First-principles data

At the mBEEF level, AgNi2Sc3 (#123) shows an E_f of -0.48 eV atom⁻¹. According to N12-SX, MgBeZn2Se4 (I-42m) has a volume of 22.1 A^3/atom.